DFT results

crystal  system  functional  remark  lowest resonant phonon-scattering frequency (sharp or broad, from the scattering phase shifts) [THz]
c-boron nitride  La_B defect, zero net charge  PBEsol (partly with r2SCAN force constants) + T-matrix  not checked against measurements; from a small supercell, whose images affect the defect strongly  4.4